4H-SiC, complex of a vacant Si site and interstitial H, 4H polytype, charge 0, spin 3/2, on the hexagonal site of Si, about C3v symmetry, nucleus: Si with 4 C at 1.88 to 1.89 Å, 4.61 Å from the atom with the most spin, mean of 3 alike; r²SCAN on HSE06 geometries (remark: a state with opposed spins is lower; not HSE06's ground state); integrated spin magnetization in the atom's Voronoi volume 0.007 electrons
(0001)-oriented α-Al₂O₃ with a hydroxylated surface, 15.3 bridge-bonded OH per nm², reaction O-H* + Ru(EtCp)2 → O-Ru(EtCp)* + EtCpH (first ligand exchange), periodic surface cell, 1.37 nm²; HSE06-D3(BJ)//r²SCAN+rVV10 (remark: not checked against measurements; includes a rearrangement after desorption); desorption energy of the gas-phase product -0.82 eV
isolated slab with 8 metal-atom layers built from bulk ferroelectric Pca21 Hf₀.₅Zr₀.₅O₂ in the (101) orientation, c-axis polarization, alternating hafnium and zirconium planes, uncovered surfaces; r²SCAN+rVV10 (remark: this method missed its lab check); percent change in the distance between cation planes 1 and 2 with respect to the bulk (counting from the positively polarized surface) -25.9 %; percent change in the distance between cation planes 2 and 3 with respect to the bulk (counting from the positively polarized surface) 13.3 %; percent change in the distance between cation planes 3 and 4 with respect to the bulk (counting from the positively polarized surface) -5.4 %; percent change in the distance between cation planes 4 and 5 with respect to the bulk (counting from the positively polarized surface) 1.1 %; percent change in the distance between cation planes 5 and 6 with respect to the bulk (counting from the positively polarized surface) 2.4 %; percent change in the distance between cation planes 6 and 7 with respect to the bulk (counting from the positively polarized surface) 6.1 %
Ta(CH₃NCH₂)(a) → Ta(a) + CH₃NCH₂(a) on the Al₃Ta(110) surface terminated by Al; r²SCAN+rVV10//rev-vdW-DF2 (remark: this method puts whole depositions too far uphill); reaction energy with each species adsorbed separately 1.26 eV
bcc W Σ3 (112)[11̄0] symmetric tilt grain boundary containing O solute, one segregated atom for every 0.74 nm² of boundary; DFT-PBEsol (remark: the same calculation in r2SCAN missed its lab check); impurity segregation energy at the preferred site with respect to an interstitial position in bulk W (negative = exothermic) -1.67 eV
monoclinic-phase (001) HfO₂ on top of a-SiO₂, O atom (bonded to 1 H at 0.96 Å and 2 Hf at 2.10 to 2.15 Å; bonded to the added H; 0.5 Å into the monoclinic HfO2 from the interface) at interstitial H (charge +1; 0.4 Å into the amorphous SiO2 from the interface) in a stack; PBEsol ΔSCF on HSE06 geometries (remark: atoms' shifts narrowly missed their lab check; one small model of the interface); O 1s core-level shift (CLS) referenced to the mean binding energy within the m-HfO₂ in the absence of the defect 1.91 eV; initial-state term of ΔEB(O 1s) relative to the mean EB inside defect-free monoclinic HfO₂ 0.98 eV; final-state contribution to the O 1s core-level shift relative to the average line inside defect-free monoclinic HfO₂ 0.93 eV
amorphous In-Zn oxide (In:Zn = 1:1), O atom (bonded to 4 In; 2.88 Å from the defect) at an O vacancy holding one H (charge +1; as H on metal; the missing O was bonded to 4 In; nearest metals In at 2.1 Å, In at 2.1 Å, In at 2.4 Å, In at 2.5 Å and In at 3.6 Å); LAK on r²SCAN geometries (remark: such values missed their lab check; a learned potential made the glass); electric quadrupole coupling constant C_Q of the O-17 nucleus 1.36 MHz
Li-rich antiphase boundary on (1 0 0) with displacement vector 1/2[1 -1 0] in L12 Al3Li; PBEsol + Landauer transport (remark: the same calculation in r2SCAN missed its lab check on pure metals' clean boundaries); areal resistance 0.430 fΩ m²; mean electron reflectance 28.7 %; conductance per area from the Landauer formula 0.6683 ×10¹⁵ S/m²
bare Ge(001)-2×1 surface, reaction C2H2(g) → C2H2* (addition to dangling bonds; one C atom bonds to each site) at neighbouring atoms of two dimers in one row (bare Ge and bare Ge), periodic surface cell, 2.56 nm²; r²SCAN+rVV10; C–Ge bond distance in the final state (FS) for the shorter of the two new bonds 2.00 Å; larger of the two new carbon–germanium bond lengths in the product structure 2.01 Å
Si₂H₆* → SiH₃SiH₂* + H* on Ru/Si-terminated RuSi(110) with the CsCl structure; harmonic transition-state theory on r²SCAN+rVV10//rev-vdW-DF2 (remark: the same calculation in rev-vdW-DF2 missed its lab check on barriers; a bond is so stretched that an adsorbate may be little more than its pieces; it probably has a faster way to split); log10 kb (s⁻¹ per site, unit coverages) at 300 °C 10.3
single water molecule incorporated molecularly or as two hydroxyl groups in amorphous InGaZnO₄ with a low density of 5.53 g cm⁻³, at a site beside a void where it rests at charge 0 as two hydroxyls, with O bonded to Ga at 1.97 Å, Zn at 2.01 Å, and O bonded to Ga at 1.90 Å, Ga at 1.91 Å; HISS (remark: a learned potential made the glass; not checked against measurements, and a related check on crystals missed; one site in one model; includes a lasting rearrangement of the glass); energy of two hydroxyls relative to the intact molecule -0.22 eV
an adlayer of Cp on Al-terminated Al3Ti(110), 1.87 nm² cell; rev-vdW-DF2 (remark: not checked against measurements); mean formation energy per adsorbate at 0.5 per nm², against CH₄(g) and H₂(g) 5.18 eV; mean formation energy per adsorbate at 1.1 per nm², against CH₄(g) and H₂(g) 5.18 eV; mean formation energy per adsorbate at 1.6 per nm², against CH₄(g) and H₂(g) 5.19 eV; mean formation energy per adsorbate at 2.1 per nm², against CH₄(g) and H₂(g) 5.19 eV; mean formation energy per adsorbate at 2.7 per nm², against CH₄(g) and H₂(g) 5.28 eV; mean formation energy per adsorbate at 3.2 per nm², against CH₄(g) and H₂(g) 5.36 eV
c-C5(ads) → CCCCC(ads) on Rh(211), ring-C5: a ring of bare carbon atoms; harmonic transition-state theory on r²SCAN+rVV10//rev-vdW-DF2 (remark: the same calculation in rev-vdW-DF2 missed its lab check on barriers; the surface itself rearranges; the slab's lower magnetic state isn't used); base-10 logarithm of the forward reaction rate constant in s⁻¹ at 200 °C 8.4; base-10 logarithm of the forward reaction rate constant in s⁻¹ at 300 °C 9.3; base-10 logarithm of the forward reaction rate constant in s⁻¹ at 400 °C 9.9
aqueous-phase oxidation of GeH(GeH₃)₂-SiH₃ (a model cluster for SiGe) with H₂O₂ at the Ge-Si bond, 3 additional explicit water molecules, 1 M etchant, single-step oxidation, alternative to the lowest pathway found; PBE0-D3(BJ)/SMD//B3LYP-D4 (remark: this method missed its lab check; ωB97M-V's barriers for Ge and SiGe are far above those from measured etch rates); overall free-energy barrier ΔG‡ (25 °C, largest climb from the reactants or any earlier minimum) 117.1 kJ/mol
a-SiOC (9 at.% C, H-free, Si₄₂C₁₀O₆₄ supercell), reaction Si-O + H2O → Si-OH + H-O of one molecule with one Si-O bond, for one 1.67 Å Si–O bond chosen for its low-energy transition state, attacked Si coordinated by 4 O, leaving O by 2 Si, Si–O–Si angle 133°; rev-vdW-DF2 on r²SCAN+rVV10 geometries (remark: barely checked against measurements; the glass is a bond-switching model; other bonds change too; probably about 0.2 eV too low, to judge by coupled cluster on molecules; includes the molecule's move from another atom, where it may react more easily); ETS − E(lowest state of the molecule beside the bond) 0.74 eV
Si(111), with one H on each top Si atom, etch step (*Si)GeHF2 → *SiH + GeF2(g) (GeF2 leaving), 1.15 nm² cell; HSE06-D3(BJ)//r²SCAN+rVV10 (remark: r2SCAN+rVV10 missed its lab check on barriers); reaction barrier 1.92 eV; Ea,rev (from the adsorbed products) 1.47 eV
vacant O site in amorphous In–Ga–Zn oxide (In:Ga:Zn = 1:3:6); HISS + transition-state theory with r²SCAN prefactors (remark: a learned potential made the glass; not checked against measurements); σ(Ea) of the defect diffusivity across samples, q = +2, T = 100–400 °C 0.38 eV
splitting of surface-bound SiI₃CH₃ into surface-bound CH₃ and SiI₃ on the Si-terminated (210) face of TiSi (b shortest, a longest); rev-vdW-DF2 (remark: not checked against measurements; an adsorbate has partly split); reaction energy with each species adsorbed separately 0.08 eV
the reaction Ni(CH2CHCH2)(Cp)* → Ni(CH2CCH2)(Cp)* + H* on Ni-terminated δ-Ni2Si(100) (axes b < a < c); RPBE//rev-vdW-DF2 (remark: this method puts whole depositions too far uphill); reaction energy with each species adsorbed separately 0.50 eV
isolated slab with 6 metal-atom layers built from bulk ferroelectric Pca21 HfO₂ in the (101) orientation, P along c, adsorption of 1 OH⁻ on the P+ surface and 1 H⁺ on the P− surface per 36 Å²; r²SCAN+rVV10 (remark: not checked against measurements); mean bond length of oxygen with 2 cation neighbours on the negatively polarised face 1.97 Å; Bader charge averaged over O atoms bound to 2 cations on the face with negative polarization charge -1.25 e; mean bond length of oxygen with 3 cation neighbours on the negatively polarised face 2.14 Å; Bader charge averaged over O atoms bound to 3 cations on the face with negative polarization charge -1.32 e; mean bond distance to the cations for 2-coordinate OH on the negatively polarised face 2.22 Å; average Bader charge of OH coordinated to 2 cations on the negatively polarized surface -0.70 e
gas-phase reaction AsCl2(hmds) → AsCl2 + hmds, hmds: bis(trimethylsilyl)amido; r²SCAN-D4//PBE0-D3(BJ) (remark: not checked against measurements); DH_298 (bond dissociation enthalpy) 286.8 kJ/mol
gas-phase dissociation AsHMe2 → AsHMe + CH3; PBE0-D3(BJ)//ωB97X-D3(BJ) (remark: not checked against measurements); energy required to break the bond at T = 0 K 2.66 eV
bare Ru(0001), inhibitor layer of hexafluoroacetylacetone (enol) (bound by Hhfac → C5HO2F6* + ½ H2), 1.57 nm² cell, 0.6 molecules per nm²; r²SCAN+rVV10; average O-Ru distance in the surface bonds 2.12 Å; average C-Ru distance in the surface bonds 2.21 Å; mean Q_Bader of a molecule's largest adsorbed fragment -1.46 e; inhibitor-induced change in the dipole moment of the cell, relative to the uninhibited surface, positive if its positive end points away from the surface -0.18 e Å
Bi single atom + V_S(top) in free-standing 1H-MoS₂ monolayer; RPBE on r²SCAN+rVV10 geometries (remark: not checked against measurements); penetration barrier from above, relative to the landing site 8.25 eV; out-of-plane diffusion barrier across the sheet from the bottom side, from the landing site 6.11 eV